DFT results

When 4H-Ag (P63/mmc) (started as P63/mmc) is calculated with MACE-MPA-0 (machine-learned potential), the energy relative to the R-3m structure is -0.31 meV/atom. We ran PET-OMAD-S (machine-learned potential) on rhombohedral Sb (R-3m, no. 166) (started as P21/m) (remark: doubtful: it includes the strain energy of another functional's geometry) and found that its energy relative to the R-3m structure is 21.59 meV/atom.